Crystal & System & Functional & Remark & Infrared intensity (per cell, field normal to the surface) [km/mol] \\
\hline
(101)-oriented alpha-cristobalite SiO2 with 4.9 Q3 Si-OH surface sites per nm² & band of the umbrella of CH3 bonded to Si (3 modes per cell) at the reacting site before the step O-SiMe3* + AlMe3 → O-AlMe2* + SiMe4 (earlier: SiMe3(NMe2) binds at O-H and loses NMe2 as HNMe2), cell covering 1.6 square nanometres & r2SCAN+rVV10 & not checked against measurements & 19 \\